With HSE06@PBE, we obtain for Ta3SbS10 (#6) (remark: doubtful: the step to a band edge, which was taken from another method's bands, may not hold here) a calculated Eg of 0.89 eV.
With HSE06@PBE, we obtain for Sn3Si3N8 (#6) a calculated Eg of 2.83 eV.
Calculations on the scandium indium nitride ScInN2 (#115) with GW (G0W0@PBEsol) yield a calculated Eg of 2.00 eV.
With GW (G0W0@LDA), we obtain for the hafnium platinum sulfide HfPtS4 (#10) (+1.6% equibiaxial strain in (001), other strain components zero) a calculated Eg of 1.37 eV.
Calculations on a 2D slab of MoSeTe with DFT (PBEsol) yield a calculated Eg of 0.19 eV.
Calculations on ZrGeSi2O8 (#5) with HSE06@PBE yield a calculated Eg of 6.50 eV.
Calculations on the platinum palladium telluride PtPdTe4 (#14) with mBJ yield a calculated Eg of 0.00 eV.
With hybrid DFT (HSE06), we obtain for Li2H2SbCl (#6) (at 5 GPa) a calculated Eg of 0.36 eV.
Calculations on CdTe (cadmium telluride) (#119) (at the lattice parameters of MnTe) with hybrid DFT (HSE06) yield a calculated Eg of 2.00 eV. Experimentally, unstrained CdTe (phase not stated) has a band gap of 1.44 eV (298 K, one of two polymorphs).
With HSE06@PBE, we obtain for Zr2HfO6 (I4/mmm) (at 6 GPa) a calculated Eg of 5.47 eV.
Calculations on Mo2SeTe3 (#156) with GW (G0W0@PBE) (remark: doubtful) yield a calculated Eg of 0.79 eV.
Calculations on Pb3Zr2SnO9 (P4mm) (on the lattice of Pb3Ti2SnO9) with DFT (PBE) yield a calculated Eg of 2.22 eV.